Computed values

Calculations on ferric arsenate in I4₁/a (external pressure of 6 GPa) with HSE12 yield a total magnetic moment per atom of 0.83 μB/atom.